Calculated properties

Q: What does r2SCAN + spin-orbit coupling give for electron carriers in monoclinic Cd₂As₃I in C2/c?
A: The Seebeck coefficient at 900 K (doping 1e+18 per cm³) is -571 μV/K, the Seebeck coefficient at 900 K (doping 1e+19 per cm³) is -380 μV/K, the Seebeck coefficient at 900 K (doping 1e+20 per cm³) is -200 μV/K and the Seebeck coefficient at 900 K (doping 1e+21 per cm³) is -72 μV/K.

Q: What does r2SCAN+U give for tetragonal TaVO₄ in I4₁md?
A: The formation energy is -2.96 eV/atom.